{"formula": "monoclinic gallium oxide", "case": "sulfur-vacancy pair (S_O–v_O), on O bonded to 3 Ga at 1.91 Å on average and O bonded to 3 Ga at 1.91 Å on average, magnetization 1 μB per cell at charge +1 and 0 μB per cell at charge 0, not the lowest-energy form at charge 0", "xc": "DD-r²SCAN + one-dimensional multiphonon theory with HSE06 coupling", "remark": "one charge is never the lowest (negative U); one vibration describes it poorly; near or past the s-wave limit, so it only shows fast capture; such values missed their lab check badly, and real capture can be far faster", "electron capture cross-section σ_n at 300 K via direct multiphonon emission, defect charge q = +1 before capture [cm²]": 7.4e-13}